| formula | symmetry | case | experiment | theory | remark | result |
|---|---|---|---|---|---|---|
| Hf₆VSb₂ | P-62m | at a pressure of 3 GPa | - | r2SCAN | - | near-Fermi-level density of states (DOS, window half-width ≈ 0.2 eV) 0.713 states/eV per atom |
| Cu₄Ag₃Sn₃ | P3m1 | - | - | LDA | doubtful | near-Fermi-level density of states (DOS, window half-width ≈ 0.2 eV) 0.368 states/eV per atom |
| fcc Ir | - | ε_biax = +1.5% in the (110) plane | - | LDA | - | near-Fermi-level density of states (DOS, window half-width ≈ 0.2 eV) 0.907 states/eV per atom; Fermi velocity averaged over the Fermi surface 7.923 10⁵ m/s; strain energy 16.15 meV/atom; mean in-plane stress σ_∥ (positive = tensile) 12.12 GPa |
| Mg₂NiAl | P6₃/mmc | uniaxial strain ε = -0.75% along [1-100] | - | AM05 | - | near-Fermi-level density of states (DOS, window half-width ≈ 0.2 eV) 0.335 states/eV per atom |
| AlAgF6 | R-3 | -2% uniaxial strain along [0001] | - | r2SCAN | doubtful: the average over energy may be far from the value at the Fermi level itself, and can even change the other way | near-Fermi-level density of states (DOS, window half-width ≈ 0.2 eV) 1.328 states/eV per atom |
| Ru₃NiAl₄ | Cmmm | uniaxial strain ε = +1.6% along [001] | - | PBEsol | - | near-Fermi-level density of states (DOS, window half-width ≈ 0.2 eV) 0.531 states/eV per atom; strain energy 2.305 meV/atom; σ (uniaxial, tension positive) 3.631 GPa |
| ScPd₂Sb | Fm-3m | - | - | sX-LDA | - | near-Fermi-level density of states (DOS, window half-width ≈ 0.2 eV) 0.205 states/eV per atom; Fermi velocity averaged over the Fermi surface 6.281 10⁵ m/s |
| MnRuSe₂ | P-4m2 | - | - | LDA | - | near-Fermi-level density of states (DOS, window half-width ≈ 0.2 eV) 0.627 states/eV per atom; Fermi velocity averaged over the Fermi surface 2.686 10⁵ m/s; spin polarisation in the vicinity of the Fermi level -40.01 %; largest atomic spin magnetic moment 1.997 μ_B; magnetocrystalline anisotropy energy (positive for an easy axis) 0.018 meV/atom; MAE density (easy axis if positive) 0.149 MJ/m³ |
| 3R-NbS₂ | - | at a pressure of 4 GPa | - | HSE06+D3(BJ) | - | near-Fermi-level density of states (DOS, window half-width ≈ 0.2 eV) 0.640 states/eV per atom; Fermi velocity averaged over the Fermi surface 3.351 10⁵ m/s |
| Y₃Ir | Cmcm | at a pressure of 6 GPa | - | SG4 | - | near-Fermi-level density of states (DOS, window half-width ≈ 0.2 eV) 1.084 states/eV per atom |
| perovskite-type Mn₄C | - | uniaxial strain ε = +2.4% along [001] | - | LDA | doubtful: the run may have ended in a false, metastable or unconverged electronic or spin state | near-Fermi-level density of states (DOS, window half-width ≈ 0.2 eV) 1.132 states/eV per atom; spin polarisation in the vicinity of the Fermi level 0.54 %; largest atomic spin magnetic moment 0.985 μ_B |
| Al₅N₃PAs | Imm2 | ε_biax = -1% in the (010) plane | - | PBEsol | - | near-Fermi-level density of states (DOS, window half-width ≈ 0.2 eV) 0.042 states/eV per atom |
| CaPdSn₂ | Cmcm | - | - | HSE06 | - | near-Fermi-level density of states (DOS, window half-width ≈ 0.2 eV) 0.324 states/eV per atom |
| PdPtNi4B2 | Amm2 | +1.6% biaxial strain in the (001) plane | - | OFR2 | - | near-Fermi-level density of states (DOS, window half-width ≈ 0.2 eV) 0.682 states/eV per atom |
| MnGaGe | P4/nmm | +3.6% (001) biaxial strain, out-of-plane dimension fixed | unstrained MnGaGe (Cu2Sb type, P4/nmm): ordered moment 1.66 μB (for Mn, M(I) site) | rSCAN | - | near-Fermi-level density of states (DOS, window half-width ≈ 0.2 eV) 0.531 states/eV per atom; spin polarisation in the vicinity of the Fermi level -29.26 %; largest atomic spin magnetic moment 3.246 μ_B |
| LaAu₄Cd₃ | P4/mmm | - | - | r2SCAN+D3(BJ)-ATM+SOC | - | near-Fermi-level density of states (DOS, window half-width ≈ 0.2 eV) 0.409 states/eV per atom |
| FeCo4In5 | P4/mmm | - | - | optPBE-vdW | - | near-Fermi-level density of states (DOS, window half-width ≈ 0.2 eV) 0.782 states/eV per atom; spin polarisation in the vicinity of the Fermi level -3.84 %; largest atomic spin magnetic moment 2.132 μ_B |
| Hf3SSe2Te3 | P3m1 | -0.8% biaxial strain in the (0001) plane | - | r2SCAN+rVV10 | - | near-Fermi-level density of states (DOS, window half-width ≈ 0.2 eV) 0.178 states/eV per atom; strain energy 1.299 meV/atom; mean in-plane stress σ_∥ (positive = tensile) -0.852 GPa |
| Cd₃In | Pm-3m | ε_biax = +1.6% in the (001) plane | - | r2SCAN | - | near-Fermi-level density of states (DOS, window half-width ≈ 0.2 eV) 0.333 states/eV per atom; Fermi velocity averaged over the Fermi surface 14.50 10⁵ m/s; mean in-plane stress σ_∥ (positive = tensile) 1.330 GPa |
| ε-Fe₃C | - | -2.25% (0001) biaxial strain, out-of-plane dimension fixed | - | SCAN | - | near-Fermi-level density of states (DOS, window half-width ≈ 0.2 eV) 0.523 states/eV per atom; spin polarisation in the vicinity of the Fermi level -25.41 %; largest atomic spin magnetic moment 2.239 μ_B |
| PtPdHgIn | Pmmm | - | - | vdW-DF-cx | - | near-Fermi-level density of states (DOS, window half-width ≈ 0.2 eV) 0.434 states/eV per atom; Fermi velocity averaged over the Fermi surface 6.850 10⁵ m/s |
| SrMg₆Al₂ | P4/mmm | ε_biax = -0.75% in the (001) plane | - | PBEsol | doubtful | near-Fermi-level density of states (DOS, window half-width ≈ 0.2 eV) 0.392 states/eV per atom |
| rock salt AlP | Fm-3m | - | - | rSCAN | - | near-Fermi-level density of states (DOS, window half-width ≈ 0.2 eV) 0.283 states/eV per atom; Fermi velocity averaged over the Fermi surface 6.451 10⁵ m/s |
| Co4Al3Ge | Pmmm | -3% uniaxial strain along [001], other dimensions held | - | PBEsol | - | near-Fermi-level density of states (DOS, window half-width ≈ 0.2 eV) 0.567 states/eV per atom; spin polarisation in the vicinity of the Fermi level 36.05 %; largest atomic spin magnetic moment 0.370 μ_B; magnetocrystalline anisotropy energy (positive for an easy axis) 0.000 meV/atom; MAE density (easy axis if positive) 0.004 MJ/m³; element-resolved orbital moment for the most magnetic element 0.013 μ_B |
| ReMoPSb3 | Cm | - | - | HISS | - | near-Fermi-level density of states (DOS, window half-width ≈ 0.2 eV) 0.354 states/eV per atom |
| L12-ordered CoPt₃ | - | ε_biax = -1% in the (110) plane | unstrained CoPt3 (Cu3Au type, Pm-3m): ordered moment 1.64 μB (for Co, atomically ordered) | r2SCAN | doubtful: the cells may be in different spin or electronic states, so their differences needn't come from the stated change | near-Fermi-level density of states (DOS, window half-width ≈ 0.2 eV) 0.768 states/eV per atom; Fermi velocity averaged over the Fermi surface 4.249 10⁵ m/s; spin polarisation in the vicinity of the Fermi level -12.87 %; largest atomic spin magnetic moment 2.268 μ_B; strain energy -63.38 meV/atom; mean in-plane stress σ_∥ (positive = tensile) -4.271 GPa |
| Ni₂Se₃ | P2₁/m | - | - | LDA | - | near-Fermi-level density of states (DOS, window half-width ≈ 0.2 eV) 0.711 states/eV per atom |
| GdO₂ | Fm-3m | - | - | MVS | - | near-Fermi-level density of states (DOS, window half-width ≈ 0.2 eV) 0.708 states/eV per atom; Fermi velocity averaged over the Fermi surface 2.720 10⁵ m/s; spin polarisation in the vicinity of the Fermi level 100 %; largest atomic spin magnetic moment 6.663 μ_B |
| CdAg₃ | P6₃/mmc | ε_biax = -0.75% in the (0001) plane | - | r2SCAN | - | near-Fermi-level density of states (DOS, window half-width ≈ 0.2 eV) 0.235 states/eV per atom; strain energy 0.603 meV/atom; mean in-plane stress σ_∥ (positive = tensile) -0.750 GPa |
| WMoPd₄ | P4/mmm | - | - | SG4 | - | near-Fermi-level density of states (DOS, window half-width ≈ 0.2 eV) 0.749 states/eV per atom |
| Sn₂Te₂Se | Cmc2₁ | at the lattice parameters of Ge₂Te₂Se | - | PBEsol | - | near-Fermi-level density of states (DOS, window half-width ≈ 0.2 eV) 0.369 states/eV per atom |
| NiAg₅In₄ | C2/m | ε_biax = -1.2% in the (001) plane | - | optB88-vdW | - | near-Fermi-level density of states (DOS, window half-width ≈ 0.2 eV) 0.426 states/eV per atom |